HISS predicts that a silicon vacancy neighboring a hydrogen interstitial in 4H-SiC [No. 186] (Si(h) site, total magnetization 1 μ_B (q = 0) and 2 μ_B (q = -1)) (remark: may be a broken-symmetry spin state; the spin is unsure; such values missed their lab check) has an E_rel (q = 0, from the q = -1 geometry) of 0.42 eV, a Huang–Rhys factor on the q = 0 potential energy surface, starting from the q = -1 structure of 6.2, a ħΩ (charge 0, 0/-1 configuration coordinate) of 60 meV, an E_rel (q = -1, from the q = 0 geometry) of 0.31 eV, a Huang–Rhys factor on the q = -1 potential energy surface, starting from the q = 0 structure of 4.8 and a ħΩ (charge -1, 0/-1 configuration coordinate) of 56 meV. HSE gives Hg on Al's site in alpha-Al2O3 [R-3c] (net spin 1 μB at charge 0 and 0 μB at charge -1) (remark: such values missed their lab check) an E_rel (q = 0, from the q = -1 geometry) of 1.09 eV, a Huang–Rhys factor on the q = 0 potential energy surface, starting from the q = -1 structure of 37, a ħΩ (charge 0, 0/-1 configuration coordinate) of 21 meV, an E_rel (q = -1, from the q = 0 geometry) of 1.24 eV, a Huang–Rhys factor on the q = -1 potential energy surface, starting from the q = 0 structure of 46 and a ħΩ (charge -1, 0/-1 configuration coordinate) of 20 meV. DD-r2SCAN predicts that vanadium at the yttrium position in cubic Y2O3 [No. 206] (6-fold O-coordinated Y site, mean distance 2.28 Å, total magnetic moment 2 μB for q = 0 and 3 μB for q = -1) (remark: such values missed their lab check) has an E_rel (q = 0, from the q = -1 geometry) of 1.38 eV, a Huang–Rhys factor on the q = 0 potential energy surface, starting from the q = -1 structure of 24, a ħΩ (charge 0, 0/-1 configuration coordinate) of 55 meV, an E_rel (q = -1, from the q = 0 geometry) of 1.34 eV, a Huang–Rhys factor on the q = -1 potential energy surface, starting from the q = 0 structure of 25 and a ħΩ (charge -1, 0/-1 configuration coordinate) of 49 meV. HSE predicts that N on Si's site next to Zn on Si's site in diamond cubic Si [Fd-3m] (net spin 1 μB at charge 0 and 0 μB at charge -1) (remark: from an extrapolated curve; such values missed their lab check) has an E_rel (q = 0, from the q = -1 geometry) of 0.14 eV and a Huang–Rhys factor on the q = 0 potential energy surface, starting from the q = -1 structure of 12. DD-r2SCAN predicts that fluorine at the oxygen position in HfSiO4 [No. 141] (N↑ − N↓ equivalent to 1 μB at q = 0 and 0 μB at q = -1) (remark: one charge is never the lowest (negative U); such values missed their lab check) has an E_rel (q = 0, from the q = -1 geometry) of 1.98 eV, a Huang–Rhys factor on the q = 0 potential energy surface, starting from the q = -1 structure of 41, a ħΩ (charge 0, 0/-1 configuration coordinate) of 44 meV, an E_rel (q = -1, from the q = 0 geometry) of 2.03 eV, a Huang–Rhys factor on the q = -1 potential energy surface, starting from the q = 0 structure of 34 and a ħΩ (charge -1, 0/-1 configuration coordinate) of 56 meV. r²SCAN predicts that oxygen at the nitrogen position neighboring a hydrogen interstitial in β-Si3N4 [No. 176] (N site, CN = 3 (Si), d_avg = 1.73 Å, M = 1 μB (q = -1), 0 μB (q = -2), metastable at q = -2) (remark: one charge is never the lowest (negative U); the pair isn't bound at some charges; from an extrapolated curve; such values missed their lab check) has an E_rel (q = -2, from the q = -1 geometry) of 1.55 eV and a Huang–Rhys factor on the q = -2 potential energy surface, starting from the q = -1 structure of 27. DD-r2SCAN predicts that P on Si's site next to interstitial H in alpha-quartz SiO2 [P3221] (net spin 0 μB at charge 0 and 1 μB at charge -1) (remark: one charge is never the lowest (negative U); from an extrapolated curve; such values missed their lab check) has an E_rel (q = -1, from the q = 0 geometry) of 4.17 eV. HISS gives selenium on a lattice site in C [No. 227] (total magnetic moment 1 μB for q = -1 and 0 μB for q = -2, metastable configuration at q = -1) (remark: such values missed their lab check) an E_rel (q = -1, from the q = -2 geometry) of 0.74 eV, a Huang–Rhys factor on the q = -1 potential energy surface, starting from the q = -2 structure of 12, a ħΩ (charge -1, -1/-2 configuration coordinate) of 63 meV, an E_rel (q = -2, from the q = -1 geometry) of 0.77 eV, a Huang–Rhys factor on the q = -2 potential energy surface, starting from the q = -1 structure of 14 and a ħΩ (charge -2, -1/-2 configuration coordinate) of 56 meV. HSE gives vanadium at the aluminum position in rhombohedral perovskite LaAlO3 (N↑ − N↓ equivalent to 1 μB at q = +1 and 2 μB at q = 0) (remark: such values missed their lab check) an E_rel (q = +1, from the q = 0 geometry) of 1.02 eV, a Huang–Rhys factor on the q = +1 potential energy surface, starting from the q = 0 structure of 22, a ħΩ (charge +1, +1/0 configuration coordinate) of 39 meV, an E_rel (q = 0, from the q = +1 geometry) of 1.04 eV, a Huang–Rhys factor on the q = 0 potential energy surface, starting from the q = +1 structure of 23 and a ħΩ (charge 0, +1/0 configuration coordinate) of 39 meV. r²SCAN gives magnesium at the gallium position neighboring a gallium vacancy in hexagonal GaN (N↑ − N↓ equivalent to 3 μB at q = -1 and 2 μB at q = -2) (remark: the spin is unsure; the pair isn't bound at some charges; such values missed their lab check) an E_rel (q = -1, from the q = -2 geometry) of 0.36 eV, a Huang–Rhys factor on the q = -1 potential energy surface, starting from the q = -2 structure of 8.3, a ħΩ (charge -1, -1/-2 configuration coordinate) of 33 meV, an E_rel (q = -2, from the q = -1 geometry) of 0.38 eV, a Huang–Rhys factor on the q = -2 potential energy surface, starting from the q = -1 structure of 8.2 and a ħΩ (charge -2, -1/-2 configuration coordinate) of 36 meV. HISS gives titanium at the hafnium position neighboring an oxygen vacancy in monoclinic HfO2 (4-fold Hf-coordinated O site, mean distance 2.20 Å, total magnetic moment 1 μB for q = -1 and 2 μB for q = -2) (remark: such values missed their lab check) an E_rel (q = -1, from the q = -2 geometry) of 0.90 eV, a Huang–Rhys factor on the q = -1 potential energy surface, starting from the q = -2 structure of 17, a ħΩ (charge -1, -1/-2 configuration coordinate) of 46 meV, an E_rel (q = -2, from the q = -1 geometry) of 0.90 eV, a Huang–Rhys factor on the q = -2 potential energy surface, starting from the q = -1 structure of 18 and a ħΩ (charge -2, -1/-2 configuration coordinate) of 44 meV. r²SCAN gives Os on Sn's site in rutile SnO2 [P42/mnm] (net spin 0 μB at charge +2 and 1 μB at charge +1, in a metastable form at charge +1) (remark: such values missed their lab check) an E_rel (q = +2, from the q = +1 geometry) of 0.67 eV, a Huang–Rhys factor on the q = +2 potential energy surface, starting from the q = +1 structure of 13, a ħΩ (charge +2, +2/+1 configuration coordinate) of 41 meV, an E_rel (q = +1, from the q = +2 geometry) of 0.69 eV, a Huang–Rhys factor on the q = +1 potential energy surface, starting from the q = +2 structure of 13 and a ħΩ (charge +1, +2/+1 configuration coordinate) of 42 meV. DD-r2SCAN predicts that nitrogen at the oxygen position in zircon-type ZrSiO4 (total magnetic moment 0 μB for q = +5 and 1 μB for q = +4, metastable configuration at q = +4) (remark: it has rearranged away from the named sites; the same atoms are lower as another defect; a lower electronic state was found; an unsure charge correction; such values missed their lab check) has an E_rel (q = +5, from the q = +4 geometry) of 3.78 eV and an E_rel (q = +4, from the q = +5 geometry) of 0.54 eV. DD-r2SCAN predicts that molybdenum at the aluminum position in wurtzite AlN [No. 186] (N↑ − N↓ equivalent to 1 μB at q = +2 and 2 μB at q = +1) (remark: such values missed their lab check) has an E_rel (q = +2, from the q = +1 geometry) of 0.80 eV, a Huang–Rhys factor on the q = +2 potential energy surface, starting from the q = +1 structure of 10, a ħΩ (charge +2, +2/+1 configuration coordinate) of 69 meV, an E_rel (q = +1, from the q = +2 geometry) of 0.81 eV, a Huang–Rhys factor on the q = +1 potential energy surface, starting from the q = +2 structure of 11 and a ħΩ (charge +1, +2/+1 configuration coordinate) of 67 meV.